Task: estimate the DFT-HSE06 result for an O vacancy near the interface of monoclinic HfO2(001) on amorphous SiO2 (1.5 Å into the monoclinic HfO2 from interface 1, at a site bonded to 3 Hf) (remark: one site in one model; this method missed its lab check).
Answer: isotropic Hf-177 hyperfine coupling of the atom with the most spin (charge state -1) 53.7 MHz